{"compound": "Cu2La2O5", "space_group": "Pbam", "system": "Fe_{Cu} defect, 1 of 8 replaced", "method": "r2SCAN", "energy of substitution [eV]": -2.04}